Q: What does HSE06 (partly with r2SCAN force constants) + T-matrix and Boltzmann transport give for a substitutional vanadium impurity at the Si site in 4H-silicon carbide in No. 186 (4H polytype, quasi-cubic (k) Si site, charge +1, no free-carrier scattering, 1e20 defects/cm³) (remark: the same calculation in r2SCAN missed its lab check on dopants that give free carriers; the defect's scattering is probably a little low; from a small supercell, whose images affect the defect strongly)?
A: The 300 K lattice thermal conductivity k⊥c is 281 W m-1 K-1 and the κL ∥ c at 300 K is 239 W m-1 K-1.

Q: What does HSE06 (partly with r2SCAN force constants) + T-matrix and Boltzmann transport give for a substitutional Pt dopant (Pt_C) in diamond (carbon) (charge +2, no free-carrier scattering) (remark: the same calculation in r2SCAN missed its lab check on dopants that give free carriers; from a small supercell, whose images affect the defect strongly)?
A: The lattice contribution to the thermal conductivity at 300 K with 1 × 10¹⁷ defects per cm³ is 2580 W m-1 K-1, the κL at 300 K with 1 × 10¹⁸ defects/cm³ is 2390 W m-1 K-1, the 300 K lattice thermal conductivity at a defect density of 1E19 cm-3 is 1630 W m-1 K-1, the 300 K lattice thermal conductivity at a defect density of 1E20 cm-3 is 515 W m-1 K-1 and the phonon thermal conductivity at 300 K and a defect density of 1 × 10²¹ cm⁻³ is 98.1 W m-1 K-1.

Task: estimate the r2SCAN + T-matrix and Boltzmann transport result for interstitial Fe in α-Al2O3 in R-3c (charge +2, no free-carrier scattering, 1e20 defects/cm³, averaged over directions) (remark: this method missed its lab check on dopants that give free carriers; the defect's scattering is probably a little low).
Answer: LTC at 300 K with a 20 nm boundary MFP 10.7 W m-1 K-1, LTC at 300 K with a 100 nm boundary MFP 17.2 W m-1 K-1 and LTC at 300 K with a 1000 nm boundary MFP 25.7 W m-1 K-1

Task: estimate the HSE06 (partly with r2SCAN force constants) + T-matrix and Boltzmann transport result for a substitutional Se impurity at the O site (Se_O) in monoclinic gallium oxide (threefold (two octahedral Ga neighbors) O site, neutral, 1e20 defects/cm³, axes b < c < a) (remark: the same calculation in r2SCAN missed its lab check).
Answer: lattice thermal conductivity along the a axis at 300 K 11.1 W m-1 K-1, phonon thermal conductivity in the b direction at 300 K 16.7 W m-1 K-1 and phonon thermal conductivity normal to the (001) plane at 300 K 14.9 W m-1 K-1